Simulation summary

According to r2SCAN meta-GGA, an H atom (of a hydroxyl; nearest O at 0.970 and 2.48 Å; its O has Zn at 1.97 Å (which has 4 O), Zn at 2.17 Å (4 O), In at 2.20 Å (5 O)) at interstitial H (charge +1; as a hydroxyl; nearest metals Zn at 2.4 Å, In at 2.6 Å, Zn at 2.6 Å, Zn at 2.8 Å and In at 2.9 Å) in low-density amorphous structure of InGaZnO4 at 5.24 grams per cubic centimetre (remark: such values missed their lab check, which had only other elements; a learned potential made the glass) has a ²H quadrupolar coupling constant (C_Q) of 0.289 MHz and a quadrupolar asymmetry of 0.04.